Calculated properties

PtNiCo5Fe7 (No. 38) | PBEsol (remark: doubtful: it includes the strain energy of another functional's geometry) | E_f: 0.01 eV/atom
LaYO2I2 (Imma) | r²SCAN+D3(BJ) | E_f: -3.19 eV/atom
CsK3Pb2O6 (Pm) | PBE+D3 (remark: doubtful: it includes the strain energy of another functional's geometry) | E_f: -1.29 eV/atom
SnVTiS6 (No. 8), isolated sheet, 1 layer | PBE+D3(BJ) | E_f: -0.81 eV/atom
AlScBr4Cl2 (No. 2) | MS2 (remark: doubtful: it includes the strain energy of another functional's geometry) | E_f: -1.60 eV/atom
NiTe (No. 166) | PET-OMat-S (machine-learned potential) (remark: doubtful: it includes the strain energy of another functional's geometry) | E_f: -0.17 eV/atom [experiment: NiTe (NiAs type, P63/mmc): formation enthalpy -37.6 kJ/mol (298 K)]
Ga2SeS (No. 156) | PBE+D3 | E_f: -0.66 eV/atom
SnSi4Ge2C3 (Cm) | PET-OMAD-S (machine-learned potential) | E_f: 0.24 eV/atom
Sn2Si3GeN8 (No. 6) | PBEsol | E_f: -0.43 eV/atom
TiTaC2 (R-3m) | PBEsol | E_f: -0.83 eV/atom
Al8Te2Se3S3 (No. 156) | PBE+D3(BJ) | E_f: -0.61 eV/atom
Hf4SnGeSi2O16 (P-4m2) | PBE | E_f: -2.82 eV/atom